Computed values

## Ge11C3 (Cm)
GGA-PBEsol results
volume: 18 Å³/atom

## Hf5SiN8 (F-43m)
GGA-PBE results
computed band gap: 1.1 eV